Computed values

We ran DFT-r2SCAN on La2ZnSnO6 (space group P21/c) and found that its shear modulus μ is 61 GPa and its elastic modulus (E) is 162 GPa.

When GeAsTe3 (space group P21/m) is calculated with r2SCAN+rVV10, the shear modulus μ is 16 GPa and the elastic modulus (E) is 41 GPa.

When Rh2O3(II)-type Al2O3 is calculated with DFT-r2SCAN, the shear modulus μ is 164 GPa and the elastic modulus (E) is 406 GPa. Experimentally, Al2O3 (phase not stated) has a shear modulus of 163 GPa (polycrystal, 298 K) and a Young's modulus of 400 GPa (bulk value).

We ran DFT-r2SCAN on Mg5ZrAg4In2 (space group P4/mmm) and found that its shear modulus μ is 33 GPa and its elastic modulus (E) is 85 GPa.

When PbBi4Nb2O11Te (space group Pmc21) is calculated with DFT-r2SCAN, the shear modulus μ is 37 GPa and the elastic modulus (E) is 91 GPa.

We ran DFT-r2SCAN on AlSiO2N (space group Pca21) and found that its shear modulus μ is 66 GPa and its elastic modulus (E) is 166 GPa.

When alpha-CuMoO4 is calculated with r2SCAN+U, the shear modulus μ is 26 GPa and the elastic modulus (E) is 70 GPa.

When BeZn3Al4Sb4Te4 (space group R3m) is calculated with r2SCAN+rVV10, the shear modulus μ is 30 GPa and the elastic modulus (E) is 76 GPa.

We ran r2SCAN+U on gamma-NiB4O7 and found that its shear modulus μ is 155 GPa and its elastic modulus (E) is 379 GPa.

When BaBi3 (space group C2/m) is calculated with r2SCAN+rVV10, the shear modulus μ is 17 GPa and the elastic modulus (E) is 43 GPa.

When Ca2Y3Bi4Hf3O8 (space group Amm2) is calculated with DFT-PBEsol, the shear modulus μ is 33 GPa and the elastic modulus (E) is 86 GPa.

When Sn5SiO3 (space group P21) is calculated with DFT-r2SCAN, the shear modulus μ is 24 GPa and the elastic modulus (E) is 59 GPa.